DFT results

compound & system & method & remark & result \\
\hline
freestanding (0001)-oriented film of wurtzite GaN (P63mc, 7 cation layers thick) & 2×2 cell, with 3 × (OH⁻ added on the positive face and H⁺ added on the negative face), doped with 1 Sc for Ga per 35 Å² cell, dopants in the outermost cation layer at the polarization's negative face & PBEsol on r²SCAN+rVV10 geometries & not checked against measurements & solution energy (taking up rock-salt ScN and giving off wurtzite GaN) 1.272 eV per Sc \\
a free-standing (-111) film of 6 cation layers cut from monoclinic (P21/c) Hf0.5Zr0.5O2 & Hf and Zr in alternate planes, bare, doped with 2 Sc for Hf and 1 O vacancy per 44 Å² cell, dopants in the second cation layer & r²SCAN+rVV10 & not checked against measurements; includes a move of the O vacancy to the surface & energy of solution of Sc from cubic bixbyite Sc$_{2}$O$_{3}$, releasing monoclinic HfO$_{2}$ 0.426 eV per Sc; dopant-induced shift in the vacuum-level step ΔE$_{vac}$ (dopant side minus far side) -0.66 eV \\